Computed values

Compound; Symmetry; Case; Theory; Remark; Result
monoclinic hafnium oxide; -; Al–H complex (Al_Hf–H_i), charge -1, spin 1/2, about C1 symmetry, nucleus: O with 4 Hf at 2.12 to 2.28 Å, 2.16 Å from the atom with the most spin; PBEsol on HSE06 geometries; this charge is never the stable one; "isotropic ¹⁷O hyperfine coupling a -0.50 MHz; axial ¹⁷O hyperfine coupling b (A∥ = a + 2b) -5.66 MHz; net spin on the atom (in its Voronoi cell) 0.074 electrons"
α-quartz SiO2; P3221; Ge on Si's site next to interstitial H, charge 0, spin 1/2, about C1 symmetry, nucleus: O with 1 Si at 1.60 Å and 1 Ge at 1.74 Å, 1.74 Å from the atom with the most spin; PBEsol on HSE06 geometries; this charge is never the stable one; "isotropic ¹⁷O hyperfine coupling a -84.5 MHz; axial ¹⁷O hyperfine coupling b (A∥ = a + 2b) -15.6 MHz; quadrupole coupling eQVzz/h of ¹⁷O -6.27 MHz; net spin on the atom (in its Voronoi cell) 0.098 electrons"
alpha-alumina; -; H–H complex (H_i–H_i), charge -1, spin 1/2, about C1 symmetry, nucleus: O with 4 Al at 1.86 to 1.95 Å and 1 H at 2.03 Å, 2.03 Å from the atom with the most spin; DD-PBE0 on HSE06 geometries; this charge is never the stable one; "isotropic ¹⁷O hyperfine coupling a -40.2 MHz; axial ¹⁷O hyperfine coupling b (A∥ = a + 2b) -9.30 MHz; quadrupole coupling eQVzz/h of ¹⁷O 2.19 MHz; net spin on the atom (in its Voronoi cell) 0.050 electrons"